We ran a collision-limit estimate on CCSD(T)//PBE0-D3(BJ) on the gas-phase reaction Fe(chd)(CO)3 → Fe(chd)(CO)2 + CO (chd: 1,3-cyclohexadiene) (remark: not checked against measurements; a ground state's spin is unsure; a large T1 diagnostic) and found that its upper limit of log10 k∞ (k∞ in s⁻¹) at 200 °C is -1.7, its upper limit of log10 k∞ (k∞ in s⁻¹) at 300 °C is 1.8 and its upper limit of log10 k∞ (k∞ in s⁻¹) at 400 °C is 4.3. We ran a collision-limit estimate on PBE0-D3(BJ) on the gas-phase reaction La(dmap)3 → La(dmap)2 + dmap (dmap: 1-dimethylamino-2-propoxo) (remark: not checked against measurements; the functionals disagree widely) and found that its upper limit of log10 k∞ (k∞ in s⁻¹) at 200 °C is -33.0, its upper limit of log10 k∞ (k∞ in s⁻¹) at 300 °C is -23.6 and its upper limit of log10 k∞ (k∞ in s⁻¹) at 400 °C is -16.9. We ran a collision-limit estimate on ωB97M-V//PBE0-D3(BJ) on the gas-phase reaction Ga(NEtMe) → Ga + NEtMe (remark: not checked against measurements) and found that its upper limit of log10 k∞ (k∞ in s⁻¹) at 200 °C is -16.1, its upper limit of log10 k∞ (k∞ in s⁻¹) at 300 °C is -10.4 and its upper limit of log10 k∞ (k∞ in s⁻¹) at 400 °C is -6.4. When the gas-phase reaction Mo(OMe)5 → Mo(OMe)4 + OMe is calculated with a collision-limit estimate on r²SCAN-D4//PBE0-D3(BJ) (remark: not checked against measurements; a ground state's spin is unsure), the upper limit of log10 k∞ (k∞ in s⁻¹) at 200 °C is -16.4, the upper limit of log10 k∞ (k∞ in s⁻¹) at 300 °C is -10.5 and the upper limit of log10 k∞ (k∞ in s⁻¹) at 400 °C is -6.3. We ran a collision-limit estimate on r²SCAN-D4//PBE0-D3(BJ) on the gas-phase reaction Zr(NMe2)4(py) → Zr(NMe2)4 + pyridine (py: pyridine) (remark: not checked against measurements; at the collision or kT/h limit) and found that its upper limit of log10 k∞ (k∞ in s⁻¹) at 200 °C is 13.0. We ran a collision-limit estimate on ωB97M(2)//PBE0-D3(BJ) on the gas-phase reaction [ZnH(NH2)]2 → 2 ZnH(NH2) (remark: not checked against measurements) and found that its upper limit of log10 k∞ (k∞ in s⁻¹) at 200 °C is 3.5, its upper limit of log10 k∞ (k∞ in s⁻¹) at 300 °C is 6.1 and its upper limit of log10 k∞ (k∞ in s⁻¹) at 400 °C is 7.8. We ran a collision-limit estimate on r²SCAN-D4//PBE0-D3(BJ) on the gas-phase reaction MnBr3 → MnBr2 + Br (remark: not checked against measurements) and found that its upper limit of log10 k∞ (k∞ in s⁻¹) at 200 °C is -3.2, its upper limit of log10 k∞ (k∞ in s⁻¹) at 300 °C is 0.0 and its upper limit of log10 k∞ (k∞ in s⁻¹) at 400 °C is 2.3. When the gas-phase reaction MoF2Cl3 → MoFCl3 + F is calculated with a collision-limit estimate on PBE0-D3(BJ) (remark: not checked against measurements), the upper limit of log10 k∞ (k∞ in s⁻¹) at 200 °C is -19.3, the upper limit of log10 k∞ (k∞ in s⁻¹) at 300 °C is -12.9 and the upper limit of log10 k∞ (k∞ in s⁻¹) at 400 °C is -8.5. We ran a collision-limit estimate on CCSD(T)//PBE0-D3(BJ) on the gas-phase reaction Zr(NMe2)3(OSiH3) → Zr(NMe2)3 + OSiH3 (remark: not checked against measurements) and found that its upper limit of log10 k∞ (k∞ in s⁻¹) at 200 °C is -44.6, its upper limit of log10 k∞ (k∞ in s⁻¹) at 300 °C is -33.5 and its upper limit of log10 k∞ (k∞ in s⁻¹) at 400 °C is -25.7. When the gas-phase reaction GaHF2 → GaF2 + H is calculated with a collision-limit estimate on ωB97M(2)//PBE0-D3(BJ) (remark: not checked against measurements), the upper limit of log10 k∞ (k∞ in s⁻¹) at 200 °C is -20.3, the upper limit of log10 k∞ (k∞ in s⁻¹) at 300 °C is -13.8 and the upper limit of log10 k∞ (k∞ in s⁻¹) at 400 °C is -9.3. We ran a collision-limit estimate on ωB97M(2)//PBE0-D3(BJ) on the gas-phase reaction BiMe2(hmds) → BiMe2 + hmds (hmds: bis(trimethylsilyl)amido) (remark: not checked against measurements) and found that its upper limit of log10 k∞ (k∞ in s⁻¹) at 200 °C is -8.0, its upper limit of log10 k∞ (k∞ in s⁻¹) at 300 °C is -3.0 and its upper limit of log10 k∞ (k∞ in s⁻¹) at 400 °C is 0.5. When the gas-phase reaction Si(allyl)H3 → SiH3 + allyl is calculated with a collision-limit estimate on ωB97M-V//PBE0-D3(BJ) (remark: not checked against measurements), the upper limit of log10 k∞ (k∞ in s⁻¹) at 200 °C is -15.7, the upper limit of log10 k∞ (k∞ in s⁻¹) at 300 °C is -9.8 and the upper limit of log10 k∞ (k∞ in s⁻¹) at 400 °C is -5.7. When the gas-phase reaction [Be(OMe)2]2 → 2 Be(OMe)2 is calculated with a collision-limit estimate on ωB97M-V//PBE0-D3(BJ) (remark: not checked against measurements), the upper limit of log10 k∞ (k∞ in s⁻¹) at 200 °C is -3.6, the upper limit of log10 k∞ (k∞ in s⁻¹) at 300 °C is 0.8 and the upper limit of log10 k∞ (k∞ in s⁻¹) at 400 °C is 3.8. We ran a collision-limit estimate on PBE0-D3(BJ) on the gas-phase reaction Zr(OEt)4 → Zr(OEt)3 + OEt (remark: not checked against measurements) and found that its upper limit of log10 k∞ (k∞ in s⁻¹) at 200 °C is -28.3, its upper limit of log10 k∞ (k∞ in s⁻¹) at 300 °C is -19.5 and its upper limit of log10 k∞ (k∞ in s⁻¹) at 400 °C is -13.4. We ran a collision-limit estimate on PBE0-D3(BJ) on the gas-phase reaction Nb(OMe)5 → Nb(OMe)4 + OMe (remark: not checked against measurements) and found that its upper limit of log10 k∞ (k∞ in s⁻¹) at 200 °C is -19.6, its upper limit of log10 k∞ (k∞ in s⁻¹) at 300 °C is -12.9 and its upper limit of log10 k∞ (k∞ in s⁻¹) at 400 °C is -8.2. We ran a collision-limit estimate on ωB97M(2)//PBE0-D3(BJ) on the gas-phase reaction Hf(OH)4 → Hf(OH)3 + OH (remark: not checked against measurements) and found that its upper limit of log10 k∞ (k∞ in s⁻¹) at 200 °C is -42.6, its upper limit of log10 k∞ (k∞ in s⁻¹) at 300 °C is -32.3 and its upper limit of log10 k∞ (k∞ in s⁻¹) at 400 °C is -25.1.